Computed values

* Sn2Sr [Pnma]: PBEsol density 5.850 g/cm³, mean distance to the nearest neighbour 3.101 Å, lattice constant a 9.156 Å, lattice constant b 6.977 Å, lattice constant c 11.55 Å, mean distance from Sr to its 9 nearest neighbours 3.466 Å
* TaWVC3 [R3]: r2SCAN density 12.00 g/cm³, mean distance to the nearest neighbour 2.157 Å, lattice constant a 5.087 Å, lattice constant c 8.367 Å, mean distance from the V site to its 6 nearest neighbours 2.191 Å
* In2SiSTe2 [P3m1]: r2SCAN density 5.606 g/cm³, mean distance to the nearest neighbour 2.845 Å, lattice constant a 4.086 Å, lattice constant c 11.16 Å, mean distance from the Si site to its 6 nearest neighbours 2.854 Å
* RaCaPd2O6 [P3m1]: r2SCAN density 6.345 g/cm³, mean distance to the nearest neighbour 2.104 Å, lattice constant a 5.707 Å, lattice constant c 5.334 Å, mean distance from the Ca site to its 3 nearest neighbours 2.320 Å
* Ni3CuAl4 [P4/mmm]: r2SCAN density 6.007 g/cm³, mean distance to the nearest neighbour 2.483 Å, lattice constant a 2.877 Å, lattice constant c 11.61 Å, mean distance from the Ni site to its 8 nearest neighbours 2.480 Å
* Ga4Se2TeS3 [P1]: r2SCAN density 4.425 g/cm³, mean distance to the nearest neighbour 2.357 Å, lattice constant a 6.673 Å, lattice constant b 6.759 Å, lattice constant c 6.786 Å, mean distance from Te to its 3 nearest neighbours 2.606 Å
* CdLiNaI4 [P2/m]: r2SCAN density 4.500 g/cm³, mean distance to the nearest neighbour 3.042 Å, lattice constant a 7.482 Å, lattice constant b 4.342 Å, lattice constant c 7.813 Å, β of the conventional cell 109.1 °
* SnAu3AgSb [Pmm2]: r2SCAN density 12.61 g/cm³, mean distance to the nearest neighbour 2.804 Å, mean distance from Ag to its 9 nearest neighbours 2.959 Å, mean distance from Au to its 9 nearest neighbours 2.938 Å